First-principles data

Crystal	System	Method	Remark	Result
Cu(dmap)2 adsorbed on Al-terminated θ-CuAl2(001) precovered with 1.6 dmap per nm²	1.83 nm² cell, dmap: 1-dimethylamino-2-propoxide	r2SCAN+rVV10//rev-vdW-DF2	the same calculation in rev-vdW-DF2 missed its lab check on clean surfaces; the layer rearranges into a higher form than its reference, and a lower one may exist	energy of adsorption (negative = exothermic) -3.18 eV; adsorption energy difference from the bare surface (positive if weaker) 1.44 eV
pyridine adsorbed on bare α-MoO3(010)	coverage 0.77 per nm², intact	ωB97M-V//r2SCAN+rVV10	-	adsorption energy, defined as E(adsorbate/surface) − E(surface) − E(free adsorbate) -0.36 eV
adsorbed H2 on bare Ti(0001)	coverage 0.84 per nm², intact	vdW-DF2	the same calculation in r2SCAN+rVV10 missed its lab check; at best metastable, as a reacted form is lower in r2SCAN+rVV10	adsorption energy, defined as E(adsorbate/surface) − E(surface) − E(free adsorbate) -0.09 eV
SiF4 on fluorinated r-TiO2(110) with terminal and bridging F densities of 5.2 and 5.2 nm⁻²	coverage 0.87 per nm², intact	ωB97M-V//r2SCAN+rVV10	not checked against measurements; depends on the slab's thickness; the surface is metastable, as it has a lower form	adsorption energy, defined as E(adsorbate/surface) − E(surface) − E(free adsorbate) -0.29 eV